Calculated properties

Meep, on r2SCAN with the gap of HSE06 predicts that chalcopyrite AgAlTe2 has a wire-grid PER at 193 nm of 21.4 dB and a WGP transmittance at 193 nm of 30 %.